orthorhombic SrCa(CO$_3$)$_2$ (Pmc2$_1$) was studied in DFT (r2SCAN), where its calculated density equals 3.34 g/cm^3, its decomposition energy ΔE$_d$ (compound minus competing phases) equals 3 meV atom⁻¹ and its cohesion energy equals 6.04 eV per atom.
tetragonal BaLa$_3$W$_8$Si$_8$C$_4$ (P4/mmm) was studied in DFT (r2SCAN), where its calculated density equals 9.56 g/cm^3, its decomposition energy ΔE$_d$ (compound minus competing phases) equals 48 meV atom⁻¹, its cohesion energy equals 6.40 eV per atom and its electronic DOS g(E$_F$) equals 0.37 per eV per atom.
tetragonal ScNi$_2$B$_2$C (scandium nickel borocarbide) (I4/mmm) was studied in DFT (r2SCAN), where its calculated density equals 5.43 g/cm^3, its decomposition energy ΔE$_d$ (compound minus competing phases) equals -4 meV atom⁻¹, its cohesion energy equals 6.07 eV per atom and its electronic DOS g(E$_F$) equals 0.54 per eV per atom.
Within DFT (r2SCAN), tetragonal HfZrOsSn$_2$ (I4mm) is found to have a calculated density of 10.56 g/cm^3, a decomposition energy ΔE$_d$ (compound minus competing phases) of 303 meV atom⁻¹, a cohesion energy of 5.59 eV per atom and an electronic DOS g(E$_F$) of 0.66 per eV per atom.